Computed values

Task: estimate the hybrid DFT (HSE06) result for a vacancy on the gallium sublattice adjacent to a nitrogen-for-phosphorus substitution in zinc-blende gallium(III) phosphide (space group No. 216) (charge -1, spin 1, about C3v symmetry, nucleus: Ga with 4 P at 2.34 to 2.37 Å, 2.34 Å from the atom with the most spin, mean of 3 alike) (remark: the isotropic part lacks core polarization).
Answer: gallium-69 contact hyperfine constant -23.2 MHz and ⁶⁹Ga anisotropic hyperfine parameter b (A∥ = a + 2b) 0.87 MHz

Task: estimate the DD-PBE0 on HSE06 geometries result for Sc on Ga's site next to interstitial N in wurtzite GaN (space group P63mc) (charge +1, spin 1, about Cs symmetry, nucleus: Ga with 4 N at 1.90 to 1.93 Å, 1.93 Å from the atom with the most spin) (remark: the isotropic part lacks core polarization).
Answer: gallium-69 contact hyperfine constant 41.0 MHz and ⁶⁹Ga anisotropic hyperfine parameter b (A∥ = a + 2b) 14.0 MHz

Q: What does DD-PBE0 on HSE06 geometries give for Ge on Ga's site next to Mg on Ga's site in beta-Ga2O3 (space group C2/m) (charge +1, spin 1/2, on the Ga site with 4 O at a mean 1.84 Å and the Ga site with 6 O at a mean 2.00 Å, about C1 symmetry, nucleus: Ga with 4 O at 1.82 to 1.91 Å, 3.27 Å from the atom with the most spin) (remark: the isotropic part lacks core polarization)?
A: The gallium-69 contact hyperfine constant is -39.2 MHz and the ⁶⁹Ga anisotropic hyperfine parameter b (A∥ = a + 2b) is 0.56 MHz.

Task: estimate the r2SCAN on HSE06 geometries result for a vacancy on the arsenic sublattice adjacent to a silicon-for-arsenic substitution in zinc-blende gallium(III) arsenide (charge +1, spin 1/2, about Cs symmetry, nucleus: Ga with 4 As at 2.45 to 2.47 Å, 4.02 Å from the atom with the most spin, mean of 2 alike) (remark: this charge is never the stable one; the isotropic part lacks core polarization; in a test radical the isotropic part was over 25% off the all-electron value).
Answer: gallium-69 contact hyperfine constant 51.6 MHz and ⁶⁹Ga anisotropic hyperfine parameter b (A∥ = a + 2b) 4.49 MHz